DFT results

* Cu₄Pd₄Pt (space group I4/mmm), neutral Pt_Cu, cell size N_atoms = 27: SOGGA D(E) averaged from about 0.4 eV below to about 0.4 eV above EF 1.029 states/eV per atom